DFT results

- EtOH adsorbed on bare zinc-blende ZnS(110), coverage 0.82 per nm², intact: r2SCAN+rVV10 shortest bond from adsorbate O to surface Zn 2.08 Å, shortest hydrogen bond (O-H···S, from the adsorbate's H to the acceptor) 2.56 Å, largest change in C-O bond length on adsorption 0.024 Å, largest change in O-H bond length on adsorption 0.013 Å
- MeOH adsorbed on fluorinated wurtzite ZnO(0001), with 5.6 bridging F per nm², coverage 0.92 per nm², intact: r2SCAN+rVV10 (remark: the slab has an unscreened polarization field; a bond of the surface opens) shortest bond from adsorbate O to surface Zn 2.01 Å, shortest hydrogen bond (O-H···F, from the adsorbate's H to the acceptor) 1.45 Å, largest change in O-H bond length on adsorption 0.064 Å, largest change in C-O bond length on adsorption 0.013 Å, largest change in C-H bond length on adsorption -0.005 Å